At the ωB97M-V//PBE0-D3(BJ) level, the gas-phase reaction Sn(NEtMe)4 + H2S → Sn(NEtMe)3(SH) + HNEtMe (remark: not checked against measurements; the reactants first form a complex; the barrier from the reactants' complex may be much higher) shows an enthalpy of activation, ΔH‡, at T = 298 K for a single step, with separated reactants as the zero of enthalpy of -1.4 kJ mol⁻¹, a Gibbs free energy of activation at 298 K and 1 bar (one step, relative to separated reactants) of 46 kJ mol⁻¹, a Gibbs free energy of activation at 500 K and 1 bar (one step, relative to separated reactants) of 79 kJ mol⁻¹ and a Gibbs free energy of activation at 700 K and 1 bar (one step, relative to separated reactants) of 112 kJ mol⁻¹. According to r²SCAN, a Ga atom (bonded to 4 O; 3.17 Å from the defect) at an O vacancy (charge +2; the missing O was bonded to 2 In and 2 Zn; nearest metals Zn at 1.9 Å, In at 2.2 Å, In at 2.3 Å, Zn at 2.6 Å and Ga at 3.2 Å) in In-Ga-Zn oxide (amorphous, 5:1:6 metal atomic ratio) (remark: such values missed their lab check; a learned potential made the glass) has a ⁷¹Ga QCC (C_Q) of 27.3 MHz and a quadrupolar asymmetry of 0.03. At the optB88-vdW//rev-vdW-DF2 level, the reaction CH3C(CH)C(CH2)(CH3)O* → CH3C(C)C(CH2)(CH3)O* + H* on Ru(0001) (remark: not checked against measurements) shows a Δ$_{r}$E for separately adsorbed species of -0.53 eV. According to rev-vdW-DF2, IrSi (011) in Pnma, no. 62 (outer planes as cut: Ir2/Si2/Si2/Ir2 at depths of 0.0/0.8/1.9/2.7 Å, axes: 5.6 × 3.3 × 6.3 Å) (remark: not checked against measurements) has a surface energy of 2.68 J m-2.